DFT results

With r2SCAN, we obtain for an O atom (bonded to 3 In; 3.11 Å from the defect) at an O vacancy holding one H (charge +1; as H on metal; the missing O was bonded to 2 In and 1 Ga; nearest metals Ga at 1.9 Å, In at 2.1 Å, In at 2.2 Å, In at 3.4 Å and In at 3.6 Å) in amorphous In-Ga-O with In:Ga = 2:1 (remark: not checked against measurements; a learned potential made the glass; without the cell's charged background, about 0.2 eV higher per unit of positive charge; with the core hole its sign may differ) an initial-state O 1s binding-energy shift (relative to its element's mean in the defect-free film) of -0.19 eV and an initial-state O 1s binding-energy shift (relative to the same atom without the defect) of 0.21 eV.
Calculations on an O atom (bonded to 2 Ga and 1 Zn; 2.88 Å from the defect) at an O vacancy holding two H (charge +2; as one H on metal and a hydroxyl; the missing O was bonded to 4 Zn; nearest metals Zn at 1.8 Å, Zn at 1.9 Å, Zn at 2.1 Å, Zn at 2.4 Å and Zn at 3.4 Å) in amorphous Ga-Zn-O with Ga:Zn = 1:2 with r2SCAN (remark: not checked against measurements; a learned potential made the glass; without the cell's charged background, about 0.2 eV higher per unit of positive charge; with the core hole its sign may differ) yield an initial-state O 1s binding-energy shift (relative to its element's mean in the defect-free film) of -0.08 eV and an initial-state O 1s binding-energy shift (relative to the same atom without the defect) of -0.02 eV.
Calculations on an O atom (bonded to 1 In, 2 Ga and 1 Zn; 2.79 Å from the defect) at an O vacancy (charge +2; the missing O was bonded to 1 In and 2 Ga; nearest metals Ga at 2.3 Å, Ga at 2.4 Å, In at 2.6 Å, Zn at 2.8 Å and Ga at 3.1 Å) in non-crystalline In–Ga–Zn oxide with [In]:[Ga]:[Zn] = 2:3:1 with r2SCAN (remark: not checked against measurements; a learned potential made the glass; includes a lasting rearrangement of the glass; without the cell's charged background, about 0.2 eV higher per unit of positive charge; with the core hole its sign may differ) yield an initial-state O 1s binding-energy shift (relative to its element's mean in the defect-free film) of 0.21 eV and an initial-state O 1s binding-energy shift (relative to the same atom without the defect) of -0.21 eV.
Calculations on an O atom (bonded to 2 Ga and 2 Zn; 3.95 Å from the defect) at interstitial H (charge -1; as a hydroxyl; nearest metals Ga at 2.3 Å, Zn at 2.4 Å, Ga at 2.6 Å, Ga at 3.1 Å and Zn at 3.2 Å) in amorphous Ga-Zn-O with Ga:Zn = 5:1 with r2SCAN (remark: not checked against measurements; a learned potential made the glass; metals trap two of the electrons; without the cell's charged background, about 0.2 eV higher per unit of positive charge; with the core hole its sign may differ) yield an initial-state O 1s binding-energy shift (relative to its element's mean in the defect-free film) of 0.28 eV and an initial-state O 1s binding-energy shift (relative to the same atom without the defect) of -0.12 eV.
Calculations on an O atom (bonded to 2 In and 1 Ga; to 3 In and 1 Ga without the defect; 3.80 Å from the defect) at interstitial H (charge +1; as a hydroxyl; nearest metals In at 2.5 Å, In at 2.5 Å, In at 2.6 Å, In at 3.1 Å and Ga at 3.3 Å) in non-crystalline In–Ga–Zn oxide with [In]:[Ga]:[Zn] = 3:2:1 with r2SCAN (remark: not checked against measurements; a learned potential made the glass; without the cell's charged background, about 0.2 eV higher per unit of positive charge; with the core hole its sign may differ) yield an initial-state O 1s binding-energy shift (relative to its element's mean in the defect-free film) of 0.41 eV and an initial-state O 1s binding-energy shift (relative to the same atom without the defect) of 0.11 eV.
With r2SCAN, we obtain for an O atom (bonded to 3 Ga; to 1 In and 2 Ga without the defect; 2.36 Å from the defect) at an O vacancy (charge +2; the missing O was bonded to 1 In and 2 Ga; nearest metals Ga at 2.1 Å, Ga at 2.4 Å, Ga at 2.8 Å, In at 3.2 Å and Ga at 3.4 Å) in amorphous In-Ga-O with In:Ga = 1:2 (remark: not checked against measurements; a learned potential made the glass; includes a lasting rearrangement of the glass; without the cell's charged background, about 0.2 eV higher per unit of positive charge; with the core hole its sign may differ) an initial-state O 1s binding-energy shift (relative to its element's mean in the defect-free film) of 0.35 eV and an initial-state O 1s binding-energy shift (relative to the same atom without the defect) of 0.12 eV.
Calculations on an O atom (bonded to 1 In and 2 Ga; 1.62 Å from the defect) at an O vacancy holding two H (charge +2; as one H on metal and a hydroxyl; the missing O was bonded to 3 Ga; nearest metals Ga at 1.8 Å, Ga at 2.1 Å, Ga at 2.1 Å, Ga at 3.1 Å and Ga at 3.6 Å) in amorphous In-Ga-O with In:Ga = 1:5 with r2SCAN (remark: not checked against measurements; a learned potential made the glass; without the cell's charged background, about 0.2 eV higher per unit of positive charge; with the core hole its sign may differ) yield an initial-state O 1s binding-energy shift (relative to its element's mean in the defect-free film) of 0.23 eV and an initial-state O 1s binding-energy shift (relative to the same atom without the defect) of 0.66 eV.